With PBEsol, we obtain for GeZr3O8 (space group Pmmm) (remark: doubtful) an effective mass of electrons of 0.98 m_e.